DFT results

We ran LC-ωPBE-D3(BJ)/SMD//B3LYP-D4 on aqueous Si–N bond cleavage in Si(NH2)2F-NH2 (Si3N4 cluster model) by H2O with the assistance of H3PO4 (3 further explicit waters, etchant at 1 mol/L, associative path) (remark: this method missed its lab check) and found that its ΔG of the reactant complex vs. separated reactants (25 °C) is 3.3 kJ/mol, its Gibbs free energy change at 25 °C from the separated reactants to transition state 1 (Si-O bond-forming step) is 15.1 kJ/mol, its Gibbs free energy at 25 °C of adduct intermediate Int1 referenced to the infinitely separated reactants is -8.1 kJ/mol, its ΔG of the second intermediate vs. separated reactants (adduct, 25 °C) is -4.9 kJ/mol, its ΔG‡ of TS2 (2 H transfers) measured from the separated reactants at 25 °C is -8.2 kJ/mol and its relative Gibbs energy of intermediate 3 (adduct, 25 °C, separated reactants = 0) is -74.8 kJ/mol. When the reaction [C2H6N]* + Mo(PhEt)2 → [C2H6N]Mo(PhEt)* + PhEt (Mo(PhEt)2 = bis(ethylbenzene)molybdenum) at a full inhibitor layer of bis(dimethylamino)dimethylsilane (bound by SiMe2(NMe2)2 → SiC4H12N* + C2H6N*; 1.1 per nm²), less one molecule per cell, on clean TiN(100) (1.78 nm² cell) is calculated with rev-vdW-DF2//r2SCAN+rVV10 (remark: not checked against measurements; a structure isn't fully relaxed; the separated products may be too high), the energy of the separated products relative to the separated reactants is -0.55 eV.